formula; space group; system; theory; remark; result
w-AlN; -; Vac_N-Vac_Al pair, charge -1, spin 1/2, about Cs symmetry, nucleus: N with 4 Al at 1.85 to 1.91 Å, 1.85 Å from the atom with the most spin, mean of 2 alike, the lower in isotropic coupling's size of 2 such; HSE06; -; "¹⁴N isotropic hyperfine coupling constant 5.28 MHz; ¹⁴N anisotropic hyperfine constant b (A∥ = a + 2b) 1.35 MHz; ¹⁴N quadrupole coupling constant e²qQ/h 0.50 MHz; asymmetry parameter η 0.26; local spin population from Voronoi analysis 0.025 electrons; s-projected spin magnetization within the atom's PAW sphere 0.002 electrons"
orthorhombic Si2N2O; Cmc21, no. 36; Vac_Si defect, charge -3, spin 1/2, about C1 symmetry, nucleus: N with 2 Si at 1.65 to 1.67 Å, with the most spin; HSE06; -; "¹⁴N isotropic hyperfine coupling constant 40.2 MHz; ¹⁴N anisotropic hyperfine constant b (A∥ = a + 2b) 33.7 MHz; ¹⁴N quadrupole coupling constant e²qQ/h 4.59 MHz; asymmetry parameter η 0.83; local spin population from Voronoi analysis 0.697 electrons; s-projected spin magnetization within the atom's PAW sphere 0.023 electrons"
wurtzite GaN; -; Na_Ga defect, charge -1, spin 1/2, about Cs symmetry, nucleus: N with 3 Ga at 1.94 to 1.95 Å and 1 Na at 2.26 Å, with the most spin; r²SCAN on HSE06 geometries; in a test radical the isotropic part was over 25% off the all-electron value; "¹⁴N isotropic hyperfine coupling constant 46.8 MHz; ¹⁴N anisotropic hyperfine constant b (A∥ = a + 2b) 33.3 MHz"
beta-Si3N4; -; Au_Si defect, charge 0, spin 1/2, about C1 symmetry, nucleus: N with 2 Si at 1.73 to 1.74 Å and 1 Au at 2.05 Å, 3.05 Å from the atom with the most spin; HSE06; the ground state is unsure; "¹⁴N isotropic hyperfine coupling constant 13.0 MHz; ¹⁴N anisotropic hyperfine constant b (A∥ = a + 2b) 6.77 MHz; local spin population from Voronoi analysis 0.106 electrons; s-projected spin magnetization within the atom's PAW sphere 0.006 electrons; atomic p spin population ρp (PAW sphere) 0.074 electrons"